r²SCAN gives the Ru-decorated Σ3(111)/[1$\bar{1}$0] coherent twin GB in fcc-Ir (substituting for Ir, 1.3 solute atoms per nm²) (remark: the solute's site lies off the boundary plane) a shortest Ru-Ir contact of 2.71 Å, a q$_{Bader}$(Ru solute) of 0.36 e and a grain boundary expansion relative to the clean boundary, measured along the boundary normal of -0.01 Å.